Simulation summary

crystal & symmetry & system & functional & remark & result \\
\hline
alpha-quartz GeO2 & P3121 & F on O's site next to a vacancy of O, charge 0, spin 1/2, about C1 symmetry, nucleus: Ge with 3 O at 1.78 to 1.79 Å, with the most spin & r²SCAN on HSE06 geometries & this charge is never the stable one; the isotropic part lacks core polarization & isotropic ⁷³Ge hyperfine coupling a -531 MHz; axial ⁷³Ge hyperfine coupling b (A∥ = a + 2b) -11.5 MHz \\
otherwise bare Ge(001)-(2×1) & - & reaction PH* → P* + H* (decomposition of an adsorbed fragment; the group's H moves to a surface Ge atom that is two bonds from its site) bridging the two atoms of one dimer (Ge and Ge), surface supercell of 2.56 nm² & RPBE//r²SCAN+rVV10 & not checked against measurements; other bonds change too; the surface rearranged as it relaxed & reaction energy 0.60 eV \\
reaction AlH* → Al* + H* on Al/Cu-terminated θ-CuAl2(101) & - & - & RPBE//rev-vdW-DF2 & - & activation barrier from the adsorbed reactant 0.38 eV \\
one Ne atom on free-standing monolayer 1H-WS2 with a vacancy of one W and three of its S neighbours (cut from the upper face) & - & in its physisorption well on the upper side & r²SCAN+rVV10 & the defect has reconstructed, with an atom moved to another site & net spin moment 0.00 μB \\
amorphous Ga2O3 & - & Ga atom (neighbours O at 1.81, 1.90, 1.92 and 2.03 Å; nearest metal Ga at 2.84 Å; 2.18 Å from the defect) at an O vacancy with one H 2.1 Å away (charge 0; as H on metal; the missing O was bonded to 2 Ga; the metals nearest to the vacant site are Ga at 1.2 Å, Ga at 2.2 Å, Ga at 3.2 Å, Ga at 3.5 Å and Ga at 3.5 Å) & DFT-r2SCAN & not checked against measurements; a learned potential made the glass; this method's Ga and In couplings were 30 to 70% too small in two measured radicals; the isotropic part lacks core polarization; this form is never the stable one in HSE06 & isotropic ⁶⁹Ga hyperfine coupling 215 MHz; principal ⁶⁹Ga hyperfine value (smallest in size) 200 MHz; principal ⁶⁹Ga hyperfine value (middle in size) 203 MHz; principal ⁶⁹Ga hyperfine value (largest in size) 241 MHz \\
interstitial oxygen near the interface between amorphous La$_{2}$O$_{3}$ and the underlying amorphous SiO$_{2}$ & - & distance to interface 1 = 3.3 Å, in a-La$_{2}$O$_{3}$, local coordination 3 La + 1 O at q = 0, 4 La at q = -2 & HISS & one site in one model; the defect moves or rebonds away from this site; not converged with the cell's size; the same calculation in HSE06 missed its lab check & transition level above valence band of amorphous La2O3 (0/-2) 2.24 eV \\
TiC (titanium carbide) & Fm$\bar{3}$m & Rh replacing Ti (Rh$_{Ti}$), rich limits from the elemental reference phases or the onset of spontaneous vacancy formation, neglecting secondary compound phases & DFT-r2SCAN & not checked against measurements & solution energy (Ti-rich, Rh from bulk Rh) 2.57 eV; solution energy (C-rich, Rh from bulk Rh) 1.77 eV \\
the reaction BH2OC(CF3)(CHC(CF3)(O))* → hfac* + BH2* on Rh(211) & - & hfac: hexafluoroacetylacetonate & rev-vdW-DF2 & this method missed its lab check; a lower, chelated state may have been missed & activation barrier from the adsorbed reactant 1.25 eV \\
OH-terminated amorphous SiO$_{2}$ (4.1 OH nm⁻²) & - & band of the Si-O stretch of OH bonded to Si (the higher in wavenumber of 2 such; one mode per cell) at the reacting site before the step O-H* + O-HfCl3* → (O)2HfCl2* + HCl (earlier: HfCl4 binds at O-H and loses Cl as HCl), simulation cell of 1.5 nm² & rev-vdW-DF2 & one small patch, and a learned potential made the glass & mean length of the stretching bonds 1.603 Å \\
intermediate in the aqueous oxidation of the Si-H bond of Si-H on the dimer of a nine-atom cage cut from Si(100) and capped with H (a cluster model of silicon) by ClO⁻ & - & 3 further explicit waters, etchant at 1 mol/L, multistep oxidation; at this point: adduct & ωB97M-V/SMD//B3LYP-D4 & - & Si-H Wiberg bond order (bond to the leaving group) 0.89; intrinsic atomic orbital charge on the central Si 0.34 e; intrinsic atomic orbital charge on the leaving H -0.14 e; Si-O Wiberg bond order (new bond) 0.34 \\
atomic Rh adsorbed on Al/Rh-terminated RhAl(110) precovered with 3.0 Cl per nm² & - & A = 1.01 nm² & rev-vdW-DF2 & this method missed its lab check on clean surfaces & formation energy (against Rh(s)) 1.10 eV; change in adsorption energy from the clean surface (positive if weaker) 0.07 eV \\
clean rutile SnO$_{2}$(110) surface & - & etch step CCl4(g) → CCl3 (near the surface, with no covalent bond to it) + Cl (on 1 Sn), where the CCl3 is held as a cation (CCl4 breaking its C-Cl bond), in-plane cell area of 1.29 nm² & r²SCAN+rVV10 & not checked against measurements; sensitive to the slab's thickness; the product is barely a minimum & reverse barrier 0.00 eV \\
TiCl$_{4}$* → TiCl$_{3}$* + Cl* on Si-terminated C54-TiSi$_{2}$(111) with 5.9 I/nm² preadsorbed & - & A = 1.36 nm² & rev-vdW-DF2 & this method missed its lab check on clean surfaces' barriers; the layer has a lower arrangement that the search missed; only an estimate, as no saddle converged; it binds differently on the clean surface & energy of the transition state less that on the clean surface, both relative to the gas 0.61 eV \\
4H-silicon carbide & - & Ni interstitial (Ni$_{i}$), 4H polytype, charge +1, 1 unpaired electron(s), no free-carrier scattering, 1×10²⁰ defects/cm³ & HSE06 (partly with r²SCAN force constants) + T-matrix and Boltzmann transport & the same calculation in r2SCAN missed its lab check on dopants that give free carriers; the defect's scattering is probably a little low; leaves out scattering by the defect's spin or reorientation; rough, as its electronic state depends on the k-points & mean phonon-defect scattering rate from the force-constant change alone (2 THz) 0.13 ns⁻¹; mean phonon-defect scattering rate from the force-constant change alone (3 THz) 0.73 ns⁻¹; mean phonon-defect scattering rate from the force-constant change alone (4 THz) 2.9 ns⁻¹; mean phonon-defect scattering rate from the force-constant change alone (6 THz) 56 ns⁻¹; mean phonon-defect scattering rate from the force-constant change alone (8 THz) 88 ns⁻¹; mean phonon-defect scattering rate from the force-constant change alone (12 THz) 98 ns⁻¹ \\
short-circuited Ir/o-Hf$_{0.5}$Zr$_{0.5}$O$_{2}$/Ir heterostructure (polar Pca2_1 phase, all layers (111)-oriented) & - & 6 cation planes thick, ordered alloy, fcc Ir strained to fit the film, abrupt single-domain model, polarization counted from cubic fluorite, with 1/2 O added for each outermost cation at its top interface, polarized away from the top interface & PBEsol on r²SCAN+rVV10 geometries & the same calculation in HSE06 missed its lab check & electron barrier (interface that the polarization points away from) 2.51 eV; electron barrier (interface that the polarization points toward) 1.99 eV; hole barrier (interface that the polarization points away from) 1.48 eV; hole barrier (interface that the polarization points toward) 2.00 eV \\
cation-anion co-doped bulk Al$_{0.67}$Sc$_{0.33}$N in the graphite-like hexagonal phase (sheets held planar, Hf replacing 2.08% of cations and C replacing 2.08% of anions) & - & fully relaxed, single Al$_{31}$Sc$_{16}$HfCN$_{47}$ SQS & DFT-r2SCAN & not checked against measurements & energy relative to the wurtzite phase 86.2 meV per formula unit \\
a-Al$_{2}$O$_{3}$-coated a-InGaZn$_{4}$O$_{7}$ & - & added Sn atom (bonded to 6 O at 2.02 to 2.29 Å; 7.0 Å into the amorphous InGaZn4O7 from the interface) at Sn on Zn's site with added H (charge +3; 6.2 Å into the amorphous InGaZn4O7 from the interface) in a stack & HSE06 ΔSCF & atoms' shifts narrowly missed their lab check; one small model of the interface; includes a wider rearrangement of the stack & core-level Sn 3d5/2 binding energy (from the valence band maximum of amorphous InGaZn4O7, calibrated to one measured line) 484.99 eV \\
alpha-gallium nitride & - & Cd–Ca complex (Cd$_{Ga}$–Ca$_{Ga}$), spin-polarized, total moment 0 μB at charge state 0 and 1 μB at charge state -1 & DD-r²SCAN & the spin is unsure; may be a broken-symmetry spin state; from an extrapolated curve; such barriers missed their lab check, and real ones can be far lower & classical capture barrier from the configuration-coordinate curves (hole capture at charge -1) 0.02 eV; Marcus capture barrier (hole capture at charge -1) 0.00 eV \\
amorphous In-Ga-Zn oxide (In:Ga:Zn = 1:1:2) & - & Ga atom (bonded to 3 O; to 4 O without the defect; 2.41 Å from the defect) at an O vacancy holding one H (charge +1; as H on metal; the missing O was bonded to 2 Ga and 1 Zn; nearest metals Ga at 1.7 Å, Zn at 2.1 Å, Ga at 2.4 Å, Zn at 3.5 Å and Zn at 3.6 Å) & DFT-r2SCAN & such values missed their lab check; a learned potential made the glass & quadrupole coupling C_Q of ⁷¹Ga 59.6 MHz; field-gradient asymmetry η 0.20 \\
amorphous InGaZnO4 of low density (5.53 g/cm³) & - & O atom (neighbours In at 2.06 Å (which has 5 O), In at 2.07 Å (5 O), In at 2.23 Å (6 O)), defect-free, quenched sample 7, 1 eV broadening, energy scale calibrated to ZnO's measured peak & LAK with a full core hole on r²SCAN geometries & not checked against measurements; a learned potential made the glass & peak cross-section of the O K-edge absorption (1st of 2 peaks) 1.02 Mb; peak cross-section of the O K-edge absorption (2nd of 2 peaks) 0.72 Mb \\
a free-standing (010) film of 6 cation layers cut from polar orthorhombic (Pca21) HfO2 & - & polar axis c, 2×1 cell, bare, doped with 2 Al for Hf and 1 O vacancy per 53 Å² cell, dopants in the outermost cation layer at the face with the higher vacuum level before doping & r²SCAN on r²SCAN+rVV10 geometries & the same calculation in r2SCAN+rVV10 missed its lab check; the doped film is only metastable with the dopants in the middle & segregation energy from the film's middle (negative if favorable) -0.490 eV per Al \\
ZnS (zinc sulfide) & F$\bar{4}$3m & tensile loading in the [100] direction, uniaxial stress state & DFT-r2SCAN & - & strain energy (at 30% tensile strain) 384.0 meV/atom \\
C on Si's site near the interface of nitrided SiO2 on the polar faces of 4H-SiC & - & 1.1 Å into the 4H-SiC from interface 2, the C face, (000-1), of 4H-SiC against nitrided SiO2, at a site bonded to 2 C + 2 N, Fermi level at the VBM of 4H-SiC, against graphite and Si & HISS & one site in one model; not checked against measurements & formation energy (charge -1) 7.45 eV; formation energy (charge -2) 10.20 eV; formation energy (charge -3) 14.63 eV \\
reaction SiH$_{3}$N(CH$_{3}$)$_{2}$* → SiH$_{2}$N(CH$_{3}$)$_{2}$* + H* on Si-terminated MnP-type RhSi(011) (axes b < a < c) precovered with 7.6 Cl per nm² & - & A = 1.58 nm² & optB88-vdW//rev-vdW-DF2 & the same calculation in rev-vdW-DF2 missed its lab check on clean surfaces' barriers; the layer rearranges into a higher form than its reference, and a lower one may exist & activation barrier from the adsorbed reactant 0.09 eV; energy of the transition state relative to the gas-phase reactant -0.76 eV; energy of the transition state less that on the clean surface, both relative to the gas 0.87 eV \\
bare rutile TiO$_{2}$(110) & - & reaction H2S → SH* + H* (dissociative adsorption), surface supercell of 1.15 nm² & rev-vdW-DF2//r²SCAN+rVV10 & r2SCAN+rVV10 missed its lab check on barriers; sensitive to the slab's thickness & activation barrier (from the adsorbed state) 0.14 eV; transition-state energy (relative to the separated reactants) -0.59 eV; reverse barrier 0.27 eV \\
a-In-Ga-O (cation ratio In:Ga = 3:1) & - & O atom (neighbours In at 2.14 Å (which has 5 O), In at 2.17 Å (6 O), In at 2.26 Å (6 O), In at 2.40 Å (6 O)), defect-free, melt-quenched sample 4, broadened by 1 eV, energy scale aligned to the experimental peak of ZnO & r²SCAN with a full core hole & not checked against measurements; a learned potential made the glass & peak cross-section of the O K-edge absorption (1st of 2 peaks) 1.03 Mb; peak cross-section of the O K-edge absorption (2nd of 2 peaks) 0.97 Mb \\
monoclinic HfO2 & P21/c & La on Hf's site next to interstitial Cu, net spin 0 μB at charge 0 and 1 μB at charge -1, in a metastable form at charge 0 & DFT-r2SCAN & one charge is never the lowest (negative U); the host also self-traps holes; from an extrapolated curve; such barriers missed their lab check, and real ones can be far lower & Marcus capture barrier (hole capture at charge -1) 2.43 eV \\
cubic diamond (carbon) & - & vacancy–B complex (V$_{C}$–B$_{C}$), spin-polarized, total moment 2 μB at charge state -1 and 1 μB at charge state -2 & DFT-HSE06 & the pair isn't bound at some charges; such values missed their lab check & emission width at 0 K (electron capture at charge -1) 0.22 eV; emission width at 0 K (hole capture at charge -2) 0.27 eV \\
Si(111):H (1 H per top Si) & - & etch step (*Si)SiI3 + I2(g) → *SiI + SiI4(g) (I2 breaking the last Si-Si back bond; once the site has reacted with 2 HI), in-plane cell area of 1.15 nm² & HSE06-D3(BJ)//r²SCAN+rVV10 & its k-points omit Γ, so the gap may be too wide & calculated gap of the thin slab with its surface states (before the step) 1.82 eV; highest occupied level of the slab (before the step, relative to vacuum) -5.66 eV; lowest unoccupied level of the slab (before the step, relative to vacuum) -3.83 eV \\
W & Im-3m & randomly placed Mo atoms on W sites, 12.0 per 100 lattice sites, atoms at rest, averaged over directions & r²SCAN + Kubo-Greenwood on PBEsol geometries & the extrapolation to zero broadening is over 20% unsure; spin-orbit coupling, which is left out, would probably raise it & residual resistivity 0.81 μΩ cm; residual resistivity per defect concentration 0.068 μΩ cm per % of sites \\
(0001) surface of fluorinated α-Al$_{2}$O$_{3}$, 15.3 F atoms/nm² & - & ligand transfer F* + SiH2Cl2 → Cl* + SiH2FCl, which hands Cl to a top Al atom (originally bonded to 3 O and 3 F), cell area 1.37 nm² & HSE06-D3(BJ)//r²SCAN+rVV10 & not checked against measurements & adsorption energy before reaction (negative if bound) -0.38 eV; reaction energy (from the separated reactants to the separated products, in the surface's lowest form found) 0.59 eV \\
amorphous ZnSnO3 & - & one Ne atom, at one cell's bottleneck, in a ring of 4 Sn, 1 Zn and 5 O atoms, centred 1.63 Å from the nearest atom of the undisturbed glass, closest contact Ne to O 2.20 Å, at the transition state & r²SCAN+rVV10 & a learned potential made the glass; the energy may include a settling of the glass & harmonic wavenumber of the guest with the glass held still (highest mode) 430 cm-1; harmonic wavenumber of the guest with the glass held still (2nd highest mode) 260 cm-1 \\